Computed values

Q: What does SevenNet-l3i5 (machine-learned potential) give for Ir1 Mn1 Pt6 in I4/mmm?
A: The compression modulus is 270 GPa.

Task: estimate the WC result for Ag1 Bi1 Sr2 in P4/mmm (P4/mmm site ordering, fraction of unlike pairs = 33%).
Answer: electronic DOS in a window of about ±0.4 eV centered on the Fermi energy 0.467 states/eV per atom

Task: estimate the mBEEF result for LiAlSe2 (lithium aluminum selenide) in I-42d.
Answer: mean atomic volume 23.0 Å^3/atom

Q: What does LAK give for Ba1 H1 O2 V1 in P4/mmm?
A: The largest on-site spin moment is 1.735 Bohr magnetons.

Task: estimate the WC result for BaMgAg in P4/nmm.
Answer: mean atomic volume 30.2 Å^3/atom

Q: What does HSE06 give for H6 Ni1 Pb1 in R-3m (+1.2% isotropic strain within the (10-10) plane)?
A: The mean atomic volume is 9.3 Å^3/atom.

Q: What does HSE06 give for Co2 Ir1 Ni2 Si10 in R3m (pressure: 3 GPa)?
A: The mean atomic volume is 12.9 Å^3/atom.

Q: What does MACE-MPA-0 (machine-learned potential) give for Co1 Ge1 Ni3 Ta1 in P3m1?
A: The Voigt–Reuss–Hill shear modulus is 60.19 GPa, the Hill Young's modulus EH is 165.2 GPa, the elastic stiffness coefficient c11 is 336.5 GPa, the elastic stiffness coefficient c12 is 194.6 GPa, the elastic stiffness coefficient c13 is 149.3 GPa and the elastic stiffness coefficient c33 is 294.2 GPa.

Q: What does r2SCAN give for I4 In1 Na2 Tl1 in Imma?
A: The calculated bandgap energy is 2.71 eV.

Task: estimate the r2SCAN result for Mg2 O7 Ta2 in Fd-3m.
Answer: E_form -2.95 eV per atom

Task: estimate the PBEsol result for ordered K0.5Na0.5SrCl3 in R3.
Answer: elastic stiffness coefficient c33 26.67 GPa, elastic stiffness coefficient c44 9.89 GPa, isotropic Poisson ratio (VRH) 0.345, aggregate compressional wave velocity VP 3.652 km s⁻¹, vt (polycrystal) 1.777 km s⁻¹ and Debye characteristic temperature from elastic data 190.3 K

Q: What does DD-r²SCANH give for CH4N2Se in P-421m (+3% isotropic strain within the (001) plane)?
A: The calculated lowest direct band-gap energy E_dir is 6.657 eV.